Calculated properties

Task: estimate the r2SCAN+rVV10 result for NaScI3 (No. 182).
Answer: formation energy per atom -1.33 eV per atom

Task: estimate the r2SCAN+rVV10 result for BaAg2S2 (No. 164).
Answer: magnetic moment per atom 0.00 μB per atom

Q: What does r2SCAN+rVV10 give for ordered In1.5Al0.5Te0.5Se2.5 (No. 6)?
A: The magnetic moment per atom is 0.00 μB per atom.

Task: estimate the r2SCAN+rVV10 result for Ruddlesden-Popper Ba2ZrO4 (No. 139).
Answer: min. optical phonon freq. 86 1/cm and highest phonon frequency at Γ with the non-analytical term correction 658 1/cm